Q: What does PBEsol+DMFT give for Ta2V2CN3 (space group P3m1)?
A: The calculated electronic band gap is 0.00 eV.

Task: estimate the r²SCAN+rVV10 result for Ca3BiO6 (space group R-3, rhombohedral).
Answer: DOS near EF (about ±0.4 eV) 0.983 states/eV per atom

Task: estimate the HSE06 result for a Co_Bi center in tetragonal zircon bismuth vanadate (space group I41/amd, tetragonal) (12.5% Co-doped) (remark: doubtful: the result may have an error that comes from the set-up or the analysis).
Answer: mean distance between the dopant and its 8 nearest neighbours 2.310 angstrom

Task: estimate the PBEsol result for MnReFe4Al6 (space group C2/m, monoclinic).
Answer: volumetric mass density 7.075 g/cm³, mean nearest-neighbor separation 2.472 angstrom, lattice parameter a 8.245 angstrom, b-axis lattice constant 5.788 angstrom, lattice parameter c 6.516 angstrom and conventional unit-cell parameter β 109.0 deg

Task: estimate the r²SCAN+SOC result for Hf4Cu4Ge2Si2BiSb3 (space group Fmm2, orthorhombic) (remark: doubtful: it includes the strain energy of another functional's geometry).
Answer: mixing energy relative to Hf2Cu2GeSiSb2 and Hf2Cu2GeSiBi2 in the P-4m2 structure 2.193 meV/atom

Q: What does PET-OMat-S (machine-learned potential) give for PbSnSTe (space group Cm, monoclinic) (remark: without LO-TO splitting)?
A: The ω_max(Γ) is 196 cm^-1.

Task: estimate the HLE17 result for a cadmium telluride(0 1 0) slab (space group Pbca, orthorhombic) (film 18.4 angstroms in thickness).
Answer: calculated electronic band gap 1.81 eV
Experimentally, bulk CdTe (phase not stated) has a band gap of 1.5 eV (unstressed).

Q: What does r2SCAN give for a neutral Ge_Pt center in PtGaGe (space group F-43m, cubic) (24-atom supercell, referenced to the pure elements) (remark: doubtful)?
A: The formation energy E_f is 2.29 eV.

Task: estimate the HSE06 result for Mn2Fe4CoNi2Pd3 (space group Pmm2, orthorhombic).
Answer: net spin moment 2.09 μB/atom

Q: What does PBEsol give for an ordered Rb0.5K0.5CdAs(11-20) slab (space group P-3m1, trigonal) (film 11.3 angstroms in thickness)?
A: The E_vac − E_CBM is 3.41 eV.

Q: What does r2SCAN give for MgZn5Ge3O12 (space group P1, triclinic)?
A: The average high-frequency dielectric constant is 3.173 and the isotropically averaged refractive index n(λ → ∞) is 1.781.

Task: estimate the HSE06 result for the (11-20) surface of SrPt2Si (space group P6222) (7.2 Å film).
Answer: calculated electronic band gap 0.00 eV